DFT results

| Crystal | Case | Theory | Bond length O-C [Å] | Bond length O-Si [Å] | Bond length O-Ru (to the surface) [Å] | Height above the adsorbate-free surface's top heavy atom [Å] |
|---|---|---|---|---|---|---|
| O-precovered Ru(0001) (0.25 ML, hcp sites, 2×2) | O atom (bonded to C and Si, and to Ru of the surface; one of 2 alike) of intact adsorbed Si(nPr)(OMe)3, adsorption density 0.57 nm⁻² | r²SCAN+rVV10 | 1.45 | 1.66 | 2.33 | 1.2 |